Crystal, Method, Result
Tl(0001) on top of VB(111) (CrB type), r²SCAN+rVV10, interfacial cleavage energy 1.58 J/m^2; work of adhesion (capped at twice the metal surface energy) 0.94 J/m^2; Young–Dupré contact angle 0 °; interfacial separation 2.26 Å
SrH2(001) [Pnma]/Si3N4(0001) [P6_3/m] interface, r²SCAN+rVV10 with HSE06 band edges, ΔE_v (film relative to the substrate) -0.67 eV; ΔE_c (film relative to the substrate) -2.25 eV